crystal  case  method  remark  result
Ge(110), with one H on each top Ge atom  etch step (*Ge)(*GeH)2GeH + NH3(g) → (*Ge)(*GeH)GeH(NH2) + *GeH2 (NH3 breaking the Ge-Ge chain bond), 1.36 nm² cell  transition-state theory on HSE06-D3(BJ)//r2SCAN+rVV10 with a ωB97M-V cluster correction  r2SCAN+rVV10 missed its lab check on barriers  log10 of the reaction rate per free site in s⁻¹ from the gas phase at 1 Torr and 25 °C -28.2; log10 of the reaction rate per free site in s⁻¹ from the gas phase at 1 Torr and 250 °C -15.1; log10 of the reaction rate per free site in s⁻¹ from the gas phase at 1 Torr and 600 °C -8.0; log10 k (k in s⁻¹, reaction from the adsorbed state, 25 °C) -22.0
Si0.5Ge0.5(100)-(2×1) slab with every dimer atom bonded to a single H  etch step (*Ge)2Ge(OH)2 + H2O(g) → (*Ge)Ge(OH)3 + *GeH (H2O breaking the Ge-Ge back bond; once the site has reacted with 1 H2O), 1.22 nm² supercell  transition-state theory on RPBE//r2SCAN+rVV10  r2SCAN+rVV10 missed its lab check on barriers; one random arrangement of the alloy  log10 of the reaction rate per free site (s⁻¹) from the gas at 1 Torr and 25 °C -19.2; log10 of the reaction rate per free site (s⁻¹) from the gas at 1 Torr and 250 °C -9.9; log10 of the reaction rate per free site (s⁻¹) from the gas at 1 Torr and 600 °C -4.8
Si(111) capped by a monolayer of H, one on each topmost Si  etch step (*Si)GeH(OH)2 + HF(g) → *SiH + GeHF(OH)2(g) (HF breaking the last Ge-Si back bond), 1.15 nm² supercell  transition-state theory on HSE06-D3(BJ)//r2SCAN+rVV10  r2SCAN+rVV10 missed its lab check on barriers  log10 of the reaction rate per free site (s⁻¹) from the gas at 1 Torr and 25 °C -23.0; log10 of the reaction rate per free site (s⁻¹) from the gas at 1 Torr and 250 °C -12.1; log10 of the reaction rate per free site (s⁻¹) from the gas at 1 Torr and 600 °C -6.2; log10 of the surface reaction rate constant in s⁻¹ at 25 °C, from the adsorbed state -20.4; log10 of the surface reaction rate constant in s⁻¹ at 250 °C, from the adsorbed state -6.2; log10 of the surface reaction rate constant in s⁻¹ at 600 °C, from the adsorbed state 1.4
H-precovered AlN(0001), reaction site excepted  reaction Ga(CH3)3(g) + NH2* → NH(Ga(CH3)2)* + CH4(g) (exchange with a surface group; the two bonds swap partners) at a surface Al atom, fractional H surface coverage 0.75, Al-H at a neighbouring site, slab supercell with 1.00 nm² surface area per side  transition-state theory on ωB97M-V//r2SCAN+rVV10  not checked against measurements; a lower path may exist; the surface rearranged as it relaxed  log10 of the reaction rate per free site in s⁻¹ from the gas at 1 Torr and 1100 °C -3.5; log10 of the reaction rate per free site in s⁻¹ from the gas at 1 Torr and 1350 °C -2.8; log10 of the reaction rate per free site in s⁻¹ from the gas at 1 Torr and 1600 °C -2.3; log10 of the surface reaction rate constant in s⁻¹, starting from the adsorbed state, at 1100 °C 6.6; log10 of the surface reaction rate constant in s⁻¹, starting from the adsorbed state, at 1350 °C 7.5; log10 of the surface reaction rate constant in s⁻¹, starting from the adsorbed state, at 1600 °C 8.1
bare (10-10)-oriented wurtzite ZnO surface  etch step CF4(g) → CF3 (on 1 O) + F (on 2 Zn) (CF4 breaking its C-F bond), cell area 1.34 nm²  transition-state theory on HSE06-D3(BJ)//r2SCAN+rVV10  not checked against measurements  log10 of the reaction rate per free site in s⁻¹ from the gas phase at 1 Torr and 25 °C -36.7; log10 of the reaction rate per free site in s⁻¹ from the gas phase at 1 Torr and 250 °C -20.0; log10 of the reaction rate per free site in s⁻¹ from the gas phase at 1 Torr and 600 °C -10.9; log10 k (k in s⁻¹, reaction from the adsorbed state, 25 °C) -29.9; log10 k (k in s⁻¹, reaction from the adsorbed state, 250 °C) -11.9
β-Si3N4(0001) substrate with reactive-site densities of 6.0 NH2/nm² and 6.0 NH/nm²  reaction N-AlMe2* + NH3 → N-AlMe(NH2)* + CH4 (co-reactant's ligand exchange; following N-H* + AlMe3 → N-AlMe2* + CH4; the grafted Al is bonded to one N and two NH2 of the surface), 1.50 nm² supercell  transition-state theory on RPBE//r2SCAN+rVV10  r2SCAN+rVV10 missed its lab check on barriers  log10 of the reaction rate per free site in s⁻¹ from the gas at 1 Torr and 100 °C -21.2; log10 of the reaction rate per free site in s⁻¹ from the gas at 1 Torr and 200 °C -16.3; log10 of the reaction rate per free site in s⁻¹ from the gas at 1 Torr and 300 °C -13.0; log10 of the reaction rate per free site in s⁻¹ from the gas at 1 Torr and 400 °C -10.7
hydroxylated (101) surface of α-cristobalite SiO2 with 4.9 single silanol groups nm⁻²  etch step (*O)2SiF2 + HCl(g) → (*O)SiClF2 + *OH (HCl breaking the Si-O back bond; once the site has reacted with 1 HF), 1.63 nm² supercell  transition-state theory on RPBE//r2SCAN+rVV10  r2SCAN+rVV10 missed its lab check on barriers  log10 of the reaction rate per free site (s⁻¹) from the gas at 1 Torr and 25 °C -23.2; log10 of the reaction rate per free site (s⁻¹) from the gas at 1 Torr and 250 °C -12.3; log10 of the reaction rate per free site (s⁻¹) from the gas at 1 Torr and 600 °C -6.5; log10 of the surface reaction rate constant in s⁻¹ at 25 °C, from the adsorbed state -15.5
hydroxylated monoclinic ZrO2(-111), with 4.5 bridging OH per nm²  reaction O-Hf(NMe2)3* + H2O → O-Hf(NMe2)2(OH)* + HNMe2 (co-reactant's ligand exchange; following O-H* + Hf(NMe2)4 → O-Hf(NMe2)3* + HNMe2; the grafted Hf is bonded to two O of the surface), 1.33 nm² cell  transition-state theory on RPBE//r2SCAN+rVV10  r2SCAN+rVV10 missed its lab check on barriers; the barrier may be largely the molecule's release from another site  log10 of the reaction rate per free site in s⁻¹ from the gas at 1 Torr and 200 °C -4.4; log10 of the reaction rate per free site in s⁻¹ from the gas at 1 Torr and 300 °C -3.3; log10 of the reaction rate per free site in s⁻¹ from the gas at 1 Torr and 400 °C -2.5; log10 of the surface reaction rate constant in s⁻¹, starting from the adsorbed state, at 100 °C -1.4; log10 of the surface reaction rate constant in s⁻¹, starting from the adsorbed state, at 200 °C 1.6; log10 of the surface reaction rate constant in s⁻¹, starting from the adsorbed state, at 300 °C 3.6
zinc-blende ZnS(110), with one H2S for each top Zn, a third of them split into SH and H  reaction S-H* + MoO2Cl2 → S-MoO2Cl* + HCl (first ligand exchange), 1.22 nm² cell  transition-state theory on ωB97M-V//r2SCAN+rVV10  r2SCAN+rVV10 missed its lab check on barriers; the reference surface relaxed to a lower form  log10 of the reaction rate per free site in s⁻¹ from the gas at 1 Torr and 100 °C -0.1; log10 of the reaction rate per free site in s⁻¹ from the gas at 1 Torr and 200 °C 0.0; log10 of the reaction rate per free site in s⁻¹ from the gas at 1 Torr and 300 °C 0.1; log10 of the reaction rate per free site in s⁻¹ from the gas at 1 Torr and 400 °C 0.2; log10 of the surface reaction rate constant in s⁻¹, starting from the adsorbed state, at 100 °C 1.4; log10 of the surface reaction rate constant in s⁻¹, starting from the adsorbed state, at 200 °C 3.8
clean monoclinic HfO2(-111) surface  etch step CH3Cl(g) → CH3 (on 1 O) + Cl (on 1 Hf) (CH3Cl breaking its C-Cl bond), 1.31 nm² supercell  transition-state theory on r2SCAN+rVV10  not checked against measurements  log10 of the reaction rate per free site (s⁻¹) from the gas at 1 Torr and 250 °C -3.5; log10 of the reaction rate per free site (s⁻¹) from the gas at 1 Torr and 600 °C -1.3; log10 of the surface reaction rate constant in s⁻¹ at 25 °C, from the adsorbed state -8.9; log10 of the surface reaction rate constant in s⁻¹ at 250 °C, from the adsorbed state 0.3; log10 of the surface reaction rate constant in s⁻¹ at 600 °C, from the adsorbed state 5.3
H-covered Ge(001)-2×1  reaction SiCl2(g) + H* → SiHCl2* (insertion in a surface bond) at a surface Sn atom next to Ge, 2.56 nm² cell  transition-state theory on HSE06-D3(BJ)//r2SCAN+rVV10  not checked against measurements  log10 of the reaction rate per free site in s⁻¹ from the gas at 1 Torr and 300 °C 4.7; log10 of the reaction rate per free site in s⁻¹ from the gas at 1 Torr and 400 °C 4.2; log10 of the reaction rate per free site in s⁻¹ from the gas at 1 Torr and 500 °C 3.9; log10 of the surface reaction rate constant in s⁻¹, starting from the adsorbed state, at 300 °C 8.4; log10 of the surface reaction rate constant in s⁻¹, starting from the adsorbed state, at 400 °C 9.1; log10 of the surface reaction rate constant in s⁻¹, starting from the adsorbed state, at 500 °C 9.6
H-covered GaN(0001)-2×2 with N adatoms  reaction Ga(CH3)3(g) + H* → Ga(CH3)2* + CH4(g) (exchange with a surface group; the molecule's C atom bonds to the surface group's H atom, and the rest of the molecule stays on the surface) at a surface N adatom, 1.05 nm² cell  transition-state theory on rev-vdW-DF2//r2SCAN+rVV10  not checked against measurements; a lower path may exist  log10 of the reaction rate per free site in s⁻¹ from the gas at 1 Torr and 700 °C -2.6; log10 of the reaction rate per free site in s⁻¹ from the gas at 1 Torr and 900 °C -1.9; log10 of the reaction rate per free site in s⁻¹ from the gas at 1 Torr and 1100 °C -1.5
bare WC(0001), ending in W  etch step CH3F(g) → CH2 (on 3 W) + F (on 1 W) + H (on 3 W) (CH3F breaking its C-F bond), 0.88 nm² cell  transition-state theory on RPBE//r2SCAN+rVV10  not checked against measurements; the saddle may be that of another motion  log10 of the reaction rate per free site (s⁻¹) from the gas at 1 Torr and 25 °C -15.5; log10 of the reaction rate per free site (s⁻¹) from the gas at 1 Torr and 250 °C -8.0; log10 of the reaction rate per free site (s⁻¹) from the gas at 1 Torr and 600 °C -3.8
H-covered (0001) surface of 4H-SiC  reaction SiHCl(g) + H* → SiH2Cl* (insertion in a surface bond) at a surface Si atom, 0.98 nm² supercell  transition-state theory on ωB97M-V//r2SCAN+rVV10 with a CCSD(T) cluster correction  not checked against measurements  log10 of the reaction rate per free site in s⁻¹ from the gas at 1 Torr and 1100 °C 1.7; log10 of the reaction rate per free site in s⁻¹ from the gas at 1 Torr and 1350 °C 1.8; log10 of the reaction rate per free site in s⁻¹ from the gas at 1 Torr and 1600 °C 1.9
monolayer MoS2  etch step ClF3(g) → ClF2 (near the surface, with no covalent bond to it) + F (on 1 S), where the ClF2 is held as an anion (ClF3 breaking its Cl-F bond), 1.40 nm² supercell  transition-state theory on r2SCAN+rVV10  not checked against measurements  log10 of the reaction rate per free site (s⁻¹) from the gas at 1 Torr and 25 °C 1.0; log10 of the reaction rate per free site (s⁻¹) from the gas at 1 Torr and 250 °C 1.5; log10 of the reaction rate per free site (s⁻¹) from the gas at 1 Torr and 600 °C 2.0; log10 of the surface reaction rate constant in s⁻¹ at 25 °C, from the adsorbed state 6.2; log10 of the surface reaction rate constant in s⁻¹ at 250 °C, from the adsorbed state 9.0; log10 of the surface reaction rate constant in s⁻¹ at 600 °C, from the adsorbed state 10.5
chlorinated α-Al2O3(0001), with 5.1 terminal Cl and 5.1 bridging OH per nm²  etch step *AlCl + *OH + HCl(g) → *AlCl-Cl + H2O(g) (HCl turning OH into H2O), 1.37 nm² cell  transition-state theory on HSE06-D3(BJ)//r2SCAN+rVV10  not checked against measurements  log10 of the reaction rate per free site (s⁻¹) from the gas at 1 Torr and 25 °C -18.5; log10 of the reaction rate per free site (s⁻¹) from the gas at 1 Torr and 250 °C -9.7; log10 of the reaction rate per free site (s⁻¹) from the gas at 1 Torr and 600 °C -4.9; log10 of the surface reaction rate constant in s⁻¹ at 25 °C, from the adsorbed state -11.6; log10 of the surface reaction rate constant in s⁻¹ at 250 °C, from the adsorbed state -1.5